Simulation summary

Crystal, Space group, Theory, Mixing energy relative to LiC and NaC in the Immm structure [meV atom⁻¹]
ordered Na0.5Li0.5C, Imm2, PBE+D3(BJ), 74.87